Computed values

At the HSE06 hybrid DFT level, YRhTeO6 [P-31c] shows an ε∞ of 4.22, a refractive index (RI) of 2.06, a birefringence Δn of 0.252, a below-bandgap Fresnel reflectance of 0.119 and an electronic contribution to the polarizability of 14.0 Å³ per formula unit.

At the r2SCAN meta-GGA level, Ba2AuScO4 [P4/mmm] (for T = 300 K) shows a 50% thermal conductivity accumulation frequency at 100 nm grain size of 100 cm^-1 and a 90% thermal conductivity accumulation frequency at 100 nm grain size of 356 cm^-1.